Simulation summary

| Formula | Symmetry | System | Theory | Density of states within about 0.4 eV of the Fermi energy [states/eV per atom] |
|---|---|---|---|---|
| Sr4Ag | No. 221 | neutral H in an interstitial position (H_{i}), 35-atom supercell | HSE06 hybrid DFT | 0.830 |